Computed values

tetragonal H2 Sr2 Te1 [I4/mmm] by MS2 → energy of formation -1.14 eV/atom
rhombohedral ordered Mg0.2Cd0.2Hg0.6Se [R3m] by PET-OMat-S (machine-learned potential) → lowest optical phonon at the zone centre (negative if imaginary) 18.62 cm⁻¹, mean lattice thermal conductivity at 300 K 1.298 W/(m K), lattice thermal conductivity across the c axis at 300 K 1.458 W/(m K), lattice thermal conductivity along the c axis at 300 K 0.979 W/(m K), mean lattice thermal conductivity at 300 K with a single isotope of each element 1.311 W/(m K)
Cu2CdSiSe2Te2 [Fmm2] by r2SCAN meta-GGA → lowest optical phonon at the zone centre (negative if imaginary) 43.30 cm⁻¹
orthorhombic ordered Cd0.5Hg0.5Se0.25Te0.75 [Pmm2] by r2SCAN meta-GGA → energy of formation -0.40 eV/atom
cubic In1 Os2 Ta1 [Fm-3m] by r2SCAN meta-GGA → volume 16.2 Å³/atom
RuPd2NiGe2 [P-4m2], +1% uniaxial strain along [001] by HSE06 hybrid DFT → lowest optical phonon at the zone centre (negative if imaginary) 82.01 cm⁻¹
Hf2V3Mn [R-3m] by AM05 → volume 15.1 Å³/atom
rhombohedral Bi1 Sc3 Te6 [R3m] by rVV10 → lowest optical phonon at the zone centre (negative if imaginary) 16.90 cm⁻¹